KTl2BiCl6 in R3, #146; r2SCAN+rVV10; calculated band gap: 3.93 eV
Rb2LiVBr6 in C2/m, #12; r2SCAN+U+rVV10; calculated band gap: 1.55 eV
CuCoP2O7 in P1, #1; GW (G0W0 from r2SCAN); calculated band gap: 2.29 eV
K2LiTmCl6 in P21/c, #14; HSE (remark: 4f levels left out); calculated band gap: 6.99 eV
K3PuSi2O7 in Cmcm, #63; HSE; calculated band gap: 2.82 eV
Pd14CuTe in Amm2, #38; r²SCAN; calculated band gap: 0.00 eV
Cs2Sn2Sb2Te in C2/m, #12; HSE; calculated band gap: 0.00 eV
MgHgF6 in R-3, #148; HSE; calculated band gap: 2.43 eV